First-principles data

Q: What does PET-MAD-S 1.6 (machine-learned potential) give for CuSn2SbBr8 (P4mm) (remark: doubtful: it includes the strain energy of another functional's geometry)?
A: The formation energy is -0.55 eV/atom.